Fr2AgF6 [Fm-3m], Zn substituting for Ag, 1 in 4 / r2SCAN / length of lattice vector a 9.246 Å / average nearest-neighbor distance at the 6-coordinate dopant site 1.954 Å / relative variation of the volume per atom 0.259 %
FeSi4As3P [P1] / SevenNet-l3i5 (machine-learned potential) / volume 17.7 Å3/atom
M-fergusonite lutetium orthoniobate, Pb_Lu, sublattice concentration 1/4 / r²SCAN+rVV10 / substitution energy E_sub 8.31 eV
Zn₅MgS₅Te [No. 156], As_S (site 5 of 5), sublattice concentration 1/15 / r2SCAN / length of lattice vector a 3.923 Å / c lattice constant 19.53 Å / average nearest-neighbor distance at the 4-coordinate dopant site 2.389 Å / relative variation of the volume per atom 0.768 %
IrFr₄O₄ [No. 12] / HSE06 (remark: not the ground state) / computed energy separation between the highest filled and lowest empty states 2.023 eV / largest local magnetic moment (spin contribution) 1.431 μB
AlCr₃Zn₂Se₈ [No. 166] / r2SCAN (remark: doubtful) / CBM effective mass 0.47 m_e
BiFr₃ [No. 225] / r²SCAN+SOC / mean Fermi velocity ⟨vF⟩ 1.681 10⁵ m/s
CoAgCl₃ [No. 36], nanosheet, thickness 1 layer / r²SCAN+rVV10 (remark: not the ground state) / largest local magnetic moment (spin contribution) 2.564 μB
Rh₂Mo [No. 63], neutral V_Mo, 36-atom simulation cell / HSE06 / D(E) averaged from about 0.4 eV below to about 0.4 eV above EF 0.659 states/eV per atom
wolframite-type indium orthovanadate(001) surface [No. 13], 7.4 Å thick film / HSE06 / ionization energy 7.39 eV
Sn₂GeTe₂Se₂ [No. 12] / LDA / D(E) averaged from about 0.4 eV below to about 0.4 eV above EF 0.372 states/eV per atom / shear modulus (VRH average) 16.10 GPa / VRH-averaged elastic modulus E 43.81 GPa / maximum zone-centre phonon frequency ω_max of the modelled cell 179.7 1/cm / Sn₂GeTe₄–Sn₂GeSe₄ mixing energy (C2/m endmembers as reference) 12.78 meV per atom / ν (Hill average) 0.360
PtCoFe(100) surface [No. 107], 4.0 Å thick film / HSE12s / total magnetic moment per atom 2.03 μB per atom